Simulation summary

With MS-B86bl, we obtain for MoFe3Si2 (space group P4/mmm) (+0.8% uniaxial strain along [001]) a density of states within about 0.2 eV of the Fermi level of 0.429 states/eV per atom, an energy relative to the unstrained cell of 0.816 meV/atom and a uniaxial stress, positive in tension of 2.882 GPa.
With PBEsol+SOC, we obtain for the molybdenum gallium oxide MoGaO4 (space group Cmmm) a density of states within about 0.2 eV of the Fermi level of 0.243 states/eV per atom.
Calculations on TiZrSb2O (space group C2/m) with HSE06 yield a density of states within about 0.2 eV of the Fermi level of 0.231 states/eV per atom.
With WC, we obtain for the scandium gold carbide ScAuC2 (space group Amm2) (cell parameters taken from ScNiC2) a density of states within about 0.2 eV of the Fermi level of 0.233 states/eV per atom and a mean Fermi velocity of 4.393 10⁵ m/s.
Calculations on SnPb3CGe3 (space group P3m1) with AM05 yield a density of states within about 0.2 eV of the Fermi level of 0.253 states/eV per atom.
With HSE06, we obtain for Al4Zn2Y2SiGe (space group Amm2) a density of states within about 0.2 eV of the Fermi level of 0.423 states/eV per atom.
Calculations on intermetallic ScPt2Zn (space group I4/mmm) (uniaxial ε_[100] = -2.25%, ε_⊥ = 0) with HISS yield a density of states within about 0.2 eV of the Fermi level of 0.223 states/eV per atom, a mean Fermi velocity of 9.596 10⁵ m/s, an energy relative to the unstrained cell of 6.484 meV/atom and a uniaxial stress, positive in tension of -6.021 GPa.
With optB88-vdW, we obtain for intermetallic Ti2Rh (space group I4/mmm) ((100) plane strained biaxially by +1%) a density of states within about 0.2 eV of the Fermi level of 0.501 states/eV per atom, a mean Fermi velocity of 4.000 10⁵ m/s, an energy relative to the unstrained cell of 2.775 meV/atom and a mean in-plane stress, positive in tension of 2.751 GPa.
With r2SCAN, we obtain for PbCdCu2O2Te2 (space group Fmm2) (under 2 GPa pressure) a density of states within about 0.2 eV of the Fermi level of 0.317 states/eV per atom.
Calculations on GaB4N3P2 (space group Cm) with r2SCAN yield a density of states within about 0.2 eV of the Fermi level of 0.108 states/eV per atom.
Calculations on AgKSbCl6 (space group C2) (cell parameters taken from KAgBiCl6) with r2SCAN+SOC (remark: doubtful: the average over energy may be far from the value at the Fermi level itself, and can even change the other way) yield a density of states within about 0.2 eV of the Fermi level of 0.598 states/eV per atom.
With HSE06, we obtain for Pt3Ag2 (space group P-3m1) a density of states within about 0.2 eV of the Fermi level of 0.505 states/eV per atom.